Calculated properties

According to r2SCAN+rVV10, TaOI$_2$ (C2/m, #12) has an incompressibility of 44 GPa. At the DFT-PBEsol level, Zr$_2$HfGe (P4$_2$/n, #86) shows an incompressibility of 123 GPa. At the DFT-r2SCAN level, dimagnesium carbide (Mg$_2$C) (Fm$\bar{3}$m, #225) shows an incompressibility of 98 GPa. In experiments on it, the bulk modulus is 87 GPa (cubic). At the r2SCAN+rVV10 level, Al$_2$Si$_4$O$_{12}$ (P$\bar{1}$, #2) shows an incompressibility of 56 GPa. At the r2SCAN+rVV10 level, thallium(III) chloride (TlCl$_3$) (R$\bar{3}$c, #167) shows an incompressibility of 31 GPa. At the DFT-r2SCAN level, Y3RuSi3 (C2/m) shows an incompressibility of 103 GPa. At the DFT-r2SCAN level, PtNi$_3$Mg$_2$ (R$\bar{3}$m, #166) shows an incompressibility of 135 GPa. At the r2SCAN+rVV10 level, IrSnTe (P2$_1$/c, #14) shows an incompressibility of 123 GPa. At the r2SCAN+rVV10 level, Zr$_2$RbOTe$_2$ (P4/mmm, #123) shows an incompressibility of 50 GPa. At the r2SCAN+rVV10 level, Zn2GaSbN4 (Pc) shows an incompressibility of 167 GPa. At the r2SCAN+rVV10 level, Hg11Cd9Te4S16 (P-4) shows an incompressibility of 51 GPa. At the r2SCAN+U+rVV10 level, cupric oxide (CuO) (P$\bar{1}$, #2) shows an incompressibility of 132 GPa. According to r2SCAN+rVV10, NaSi$_2$N$_3$ (Imm2, #44) has an incompressibility of 189 GPa. At the r2SCAN+rVV10 level, ottemannite Sn2S3 (Pnma) shows an incompressibility of 30 GPa. According to DFT-r2SCAN, lithium nickel vanadate (LiNiVO$_4$) (Imma, #74) has an incompressibility of 142 GPa. According to DFT-r2SCAN, mercury tetraborate (HgB$_4$O$_7$) (Pmn2$_1$, #31) has an incompressibility of 144 GPa. At the r2SCAN+rVV10 level, Be$_4$CsAs$_3$ (P4/mmm, #123) shows an incompressibility of 52 GPa. According to DFT (LDA), AlAu (P2$_1$/m, #11) has an incompressibility of 84 GPa. According to r2SCAN+rVV10, ZnCdCa$_2$As$_2$S (R3m, #160) has an incompressibility of 61 GPa. According to r2SCAN+U, Mo$_{11}$La$_{12}$O$_{36}$ (P$\bar{1}$, #2) has an incompressibility of 157 GPa. According to DFT-r2SCAN, Hg3Ge20Si3 (Pm-3n) has an incompressibility of 68 GPa. At the DFT-r2SCAN level, W3TcC4 (P-6m2) shows an incompressibility of 400 GPa. At the r2SCAN+rVV10 level, InMgAsTe (Pca2$_1$, #29) shows an incompressibility of 47 GPa. According to DFT-r2SCAN, CsPd4Se2Cl4 (P-42m) has an incompressibility of 31 GPa. According to DFT (LDA), AuZr (P4/nmm, #129) has an incompressibility of 155 GPa. According to DFT-r2SCAN, Ni3S8 (R-3) has an incompressibility of 76 GPa. At the DFT-r2SCAN level, Ag$_4$Hg$_4$V$_3$O$_{16}$As (Pm, #6) shows an incompressibility of 46 GPa. According to r2SCAN+rVV10, Ca$_{15}$GeSe$_6$S$_{10}$ (Im$\bar{3}$m, #229) has an incompressibility of 60 GPa. At the DFT-r2SCAN level, RaSi$_5$PN$_9$ (Cm, #8) shows an incompressibility of 189 GPa. At the DFT-r2SCAN level, Nb$_2$Cu$_2$TlRb$_3$O$_2$Te$_6$ (P2$_1$, #4) shows an incompressibility of 14 GPa. According to DFT-r2SCAN, ZrLuBa$_2$HO$_5$ (Pmc2$_1$, #26) has an incompressibility of 121 GPa. According to DFT-r2SCAN, PbTlSbO$_6$ (P312, #149) has an incompressibility of 135 GPa.